DFT results

[r2SCAN+rVV10] Cu2O(100) with 5.6 bridging OH/nm² (model of native copper oxide), reaction O-H* + Hf(NEtMe)4 → O-Hf(NEtMe)3* + HNEtMe (Hf(NEtMe)4 = tetrakis(ethylmethylamido)hafnium), 1.43 nm² periodic slab model: final-state (FS) bond length of the new Hf–O bond = 1.97 Å
[HSE06//r2SCAN+rVV10] clean p(2×2)-reconstructed Ge(100) surface with asymmetric (buckled) dimers after uptake of 1.6 N atoms/nm², reaction 1/2 N2(g) → N(surface), in-plane supercell area: 1.28 nm2 (remark: r2SCAN+rVV10 missed its lab check on metals; a rebuilt layer, which a real surface needn't reach): ΔEr averaged over coverage from 0 to this value = 0.43 eV
[r2SCAN+rVV10] cerium-doped tetragonal-phase HfO2 (P42/nmc), doping level 12.5% of cation sites, Hf28Ce4O64 SQS supercell, one configuration, matched to the polar phase's (111) plane at +2% biaxial strain, own lowest-energy orientation (remark: the tetragonal cell is distorted, and is tetragonal only on average): average QTAIM atomic charge of Ce = 2.42 e, average QTAIM atomic charge of Hf = 2.73 e, average QTAIM atomic charge of O = -1.35 e
[r²SCAN] Cu (space group Fm-3m), Ti-B pair (Ti on Cu's site and interstitial B), 108-site supercell (remark: not checked against measurements; the lone B has another site of nearly the same energy): binding energy Eb in the most energetically favorable arrangement identified (positive values indicate attraction) = 0.267 eV